| Formula | Symmetry | Method | Result |
|---|---|---|---|
| ScZr2Au6 | C2/m | r2SCAN meta-GGA | average Bader charge of Sc 1.71 e; average Bader charge of Zr 1.81 e; average Bader charge of Au -0.89 e |
| Mg4 O1 P2 | I4/mmm | r²SCAN + SOC | magnitude of the valence-band spin splitting 0.00 meV; linear-in-k valence-band spin-splitting parameter 0.00 eV Å; spin-orbit-induced spin splitting in the conduction band 0.00 meV; conduction band spin splitting parameter αc 0.00 eV Å |
| Cr1 Ir1 Mo1 Rh1 | Pmmm | r2SCAN meta-GGA | μ_Mo -0.68 Bohr magnetons; μ_Cr 2.46 Bohr magnetons; μ_Rh -0.15 Bohr magnetons; μ_Ir -0.12 Bohr magnetons |
| Cl5 Mn1 Sr1 Tl1 | C2/c | HSE06 hybrid DFT | calculated Eg 5.4 eV |
| MgRhGe | Pnma | r2SCAN meta-GGA | Im ε_inter at ħω = 3 eV 10; Im ε_inter at ħω = 5 eV 7.7 |
| Ba1 H2 Pb1 Pt1 | P6₃/mmc | r2SCAN meta-GGA | N(EF) with SOC 0.30 per eV per atom |
| Y6AgAl2 | Immm | r2SCAN meta-GGA | shear modulus 29.5 GPa; elastic modulus (E) 74.4 GPa; negative ratio of transverse to axial strain 0.26; ρ_calc 4.60 g/cm^3; B 51.7 GPa; Ranganathan–Ostoja-Starzewski anisotropy index 0.29 |
| As1 Ba1 Cd2 P1 | P3m1 | r²SCAN + SOC | SOC-induced split-off energy of the valence band 0.19 eV; magnitude of the valence-band spin splitting 0.00 meV; spin-orbit-induced spin splitting in the conduction band 0.00 meV |
| Cu1 F6 Ga1 Ni1 | P3̄1c | r²SCAN+U | 3d orbital population per Cu atom (occupied states) 9.9; mean energy of the filled copper 3d states measured from the valence band edge -0.36 eV; 3d orbital population per Ni atom (occupied states) 8.2; mean energy of the filled nickel 3d states measured from the valence band edge -5.57 eV; 4s orbital population per Ga atom (occupied states) 0.4; mean energy of the filled gallium 4s states measured from the valence band edge -10.34 eV |
| Ga1 Ni12 Sn3 | P4/mmm | r2SCAN meta-GGA | plasma energy 1.88 eV; Fermi velocity vF (rms) 1.78 ×10⁵ m/s; ρλ 29.9 ×10⁻¹⁶ Ω m²; lowest plasma frequency ωp 1.51 eV; largest intraband plasma frequency 2.03 eV; product of bulk resistivity and mean free path (ρ0λ) along the optimal axis 25.0 ×10⁻¹⁶ Ω m² |
| Br2 O1 Sn2 | C2/m | r²SCAN+rVV10 shifted to the HSE06 gap | refractive index at 589 nm at 62° to the c axis 2.27; n(589 nm) at 28° from the a axis 2.51; n (E ∥ b, λ = 589 nm) 3.41 |
| Hf2Nb4C3S3 | C2/c | r2SCAN meta-GGA | average Bader charge of Hf 1.91 e; average Bader charge of Nb 1.51 e; average Bader charge of C -1.98 e; average Bader charge of S -1.30 e |
| La4 Mg5 | I4/mmm | r2SCAN meta-GGA | V/N 30 Å^3/atom |
| Fe8 Sc3 Zr1 | R3m | r2SCAN meta-GGA | Sc-3d N(EF) per eV per Sc atom 0.19; Zr-4d N(EF) per eV per Zr atom 0.30; Fe-3d N(EF) per eV per Fe atom 0.17 |
| Mg1 Rh1 V1 | P4/nmm | r2SCAN meta-GGA | optical dielectric constant (real part, 633 nm) -7.6; ε2 at 633 nm 32 |
| As2 Mg2 Ni1 | P6₃/mmc | r2SCAN meta-GGA | compression modulus 85 GPa |
| O7 P4 S1 | P1̄ | HSE06 hybrid DFT | calculated minimum direct band gap 5.31 eV; calculated energy gap including spin-orbit interaction 5.16 eV |
| RhPd2Pt | P4/mmm | r2SCAN meta-GGA | spontaneous magnetization 0.45 T; spin polarization at the Fermi level -11 % |
| Ca1 In3 Sn2 | Cmmm | r2SCAN meta-GGA | spectral width of the indefinite-permittivity range 0.00 eV; mean ε2 over 800–2500 nm (interband only, no Drude term) 89 |
| As2 Pd7 Sb1 | I4/mmm | r2SCAN meta-GGA | ρλ figure of merit along the worst transport axis 50.8 ×10⁻¹⁶ Ω m² |
| SrCaFeSnO6 | F-43m | r²SCAN+U | DOS at EF 0.14 per eV per atom |
| O6 Sc1 Sn1 Ta1 | P4₂nm | r²SCAN shifted to the HSE06 gap | no(589 nm) 2.05; RI at 589 nm (along c) 2.16 |
| As1 Ga2 Ta5 | Fmmm | r2SCAN meta-GGA | Ta-5d N(EF) per eV per Ta atom 0.77; Ga-4s N(EF) per eV per Ga atom 0.013; Ga-4p N(EF) per eV per Ga atom 0.14; As-4s N(EF) per eV per As atom 0.023; As-4p N(EF) per eV per As atom 0.078 |
| Ba10 Ge7 O3 | P6̄m2 | r2SCAN meta-GGA | avg. Bader vol. (Ba) 30.7 Å3; avg. Bader vol. (Ge) 34.3 Å3; avg. Bader vol. (O) 20.0 Å3 |